amorphous InGaZnO4 surface with OH at an areal density of 6.9 nm⁻², surface Zn atom (bonded to 4 O; 1.0 Å below the adsorbate-free surface's top heavy atom; one of 2 alike) beside intact adsorbed SiF4, coverage 0.86 × 10¹⁴ cm⁻²
functional: HSE06 ΔSCF on r2SCAN+rVV10 geometries
remark: its lab check passed, but had no case like this; one small patch, and a learned potential made the glass; the surface is metastable, as it has a lower form; a bond of the surface opens
core-level Zn 2p3/2 binding-energy shift (relative to the substrate's own line): 0.49 eV